Compound, System, Functional, Remark, Result
solid Rh(C5H4NO2)(CO)2 (C5H4NO2 has SMILES O=c1ccccn1[O-]), "molecular crystal, space group P21/c, 4 formula units per primitive cell", r2SCAN+rVV10//rev-vdW-DF2, the same calculation in rev-vdW-DF2 missed its lab check on differences between like compounds, static sublimation energy (no vibrations) 118.8 kJ/mol; sublimation enthalpy at 298 K (estimated as the static energy minus 2RT) 113.9 kJ/mol
solid HgI2, "molecular crystal, space group Cmc21, 2 formula units per primitive cell", r2SCAN-D4//rev-vdW-DF2, the same calculation in rev-vdW-DF2 missed its lab check on differences between like compounds, static sublimation energy (no vibrations) 76.9 kJ/mol; sublimation enthalpy at 298 K 73.2 kJ/mol; D4 dispersion part of the static sublimation energy 31.5 kJ/mol